Simulation summary

NH2 adlayer on Al-terminated Ni2Al3(10-11) (supercell area of 1.21 nm²) was studied in rev-vdW-DF2 (remark: the surface itself rearranges; at best metastable in rev-vdW-DF2; may be far too high, as forms that rebuild the surface were set aside), where its work function (14.1 per nm²) equals 2.70 eV and its mean Bader charge per adsorbate (14.1 per nm²) equals -0.87 e. an adlayer of atomic Ni on Ni/Si-terminated NiSi(010) (axes b < a < c) (supercell area of 1.16 nm²) was studied in rev-vdW-DF2 (remark: the surface itself rearranges; at best metastable in rev-vdW-DF2; lies above a mixture of thinner and denser layers in rev-vdW-DF2), where its work function (10.4 per nm²) equals 4.83 eV and its mean Bader charge per adsorbate (10.4 per nm²) equals -0.24 e. Within rev-vdW-DF2, an N,N'-dimethylacetamidinate (Me-amd) overlayer on the Al-terminated NiAl(100) surface (1.49 nm² cell, Me-amd: N,N'-dimethylacetamidinate) (remark: a forced packing, past saturation) is found to have a work function (4.7 per nm²) of 1.87 eV and a mean Bader charge per adsorbate (4.7 per nm²) of -1.00 e. a NH3 overlayer on the Al/Cu-terminated η2-CuAl(001) surface, indexed with b < c < a (supercell area of 1.23 nm²) was studied in rev-vdW-DF2, where its work function (0.8 per nm²) equals 3.44 eV, its mean Bader charge per adsorbate (0.8 per nm²) equals -0.07 e, its work function (4.1 per nm²) equals 2.15 eV, its mean Bader charge per adsorbate (4.1 per nm²) equals -0.15 e, its work function (5.7 per nm²) equals 2.21 eV and its mean Bader charge per adsorbate (5.7 per nm²) equals -0.20 e. F adsorbed on clean Ag(100), coverage 6.0 nm⁻² (1.33 nm² supercell) was studied in r2SCAN+rVV10 (remark: this method missed its lab check on level shifts), where its work function equals 5.97 eV and its change in work function from the unmodified surface equals 1.69 eV. A free-standing (111) nanofilm (thickness 1.13 nm) of Pt [Fm-3m] (5-atomic-layer slab, ordered F adsorption on the top side at a coverage of 7.5 × 10¹⁴ atoms/cm²) was studied in RPBE on rescaled PBEsol geometries (remark: this method missed its lab check on elements' work functions), where its work function (mean of the top and bottom faces) equals 6.63 eV. Within r2SCAN+rVV10, F-covered (15.3 per nm²) rearranged C54-TiSi2(001), starting from the bare surface (1.57 nm² supercell) (remark: a rebuilt layer, which a real surface needn't reach) is found to have a work function of 5.53 eV and a change in work function from the unmodified surface of 1.02 eV. an adlayer of CH3CH(CH2)CH3 on the Al-terminated (110) facet of ZrAl3 in the D0₂₃ structure (supercell area of 1.47 nm²) was studied in rev-vdW-DF2 (remark: the surface itself rearranges; may be far too high, as forms that rebuild the surface were set aside), where its work function (6.1 per nm²) equals 4.18 eV and its mean Bader charge per adsorbate (6.1 per nm²) equals -0.71 e. S adsorbed on clean Ir(100), coverage 6.8 nm⁻² (1.18 nm² supercell) was studied in r2SCAN+rVV10 (remark: this method missed its lab check on level shifts), where its work function equals 5.00 eV and its change in work function from the unmodified surface equals -0.74 eV. cubic TaN(100), initially unterminated, after 10.4 N/nm² were exchanged for 2 O each (0.77 nm² supercell) was studied in rev-vdW-DF2//r2SCAN+rVV10 (remark: a rebuilt layer, which a real surface needn't reach; r2SCAN+rVV10's magnetism here may be an artefact; the slab may be too thin; the starting surface has a lower form), where its work function equals 5.52 eV and its change in work function from the unmodified surface equals 2.01 eV. A free-standing (111) nanofilm (thickness 3 nm) of Ni [Fm-3m] (15-layer slab) was studied in r2SCAN on rescaled PBEsol geometries (remark: this method missed its lab check on elements' work functions), where its work function equals 4.87 eV. Within RPBE on rescaled r2SCAN geometries, a free-standing 1.83 nm thick (112) film of Pt2Si [I4/mmm] (9 atomic layers) (remark: this method missed its lab check on elements' work functions) is found to have a work function of 5.06 eV.